First-principles data

cubic Fe [Fm-3m, cubic] by HSE06 → density of states within about 0.2 eV of the Fermi level 0.458 states/eV per atom, spin polarisation near the Fermi level -60.51 %
Co₂PtAl₃, (110) film, thickness ≈ 8 Å, indices referred to the ordered cell, Si substituted for the outermost Al by r2SCAN → density of states within about 0.2 eV of the Fermi level 0.309 states/eV per atom, spin polarisation near the Fermi level 6.63 %, largest spin moment on one atom 1.283 μB
(10-10)-oriented hexagonal NbNi₂Al surface [P6₃/mmc, hexagonal], 10.4 Å thick film by PBEsol → density of states within about 0.2 eV of the Fermi level 0.907 states/eV per atom
(100)-oriented orthorhombic HfTi₂O surface [Cmmm, orthorhombic], 9.2 Å thick film by HSE06 → density of states within about 0.2 eV of the Fermi level 0.377 states/eV per atom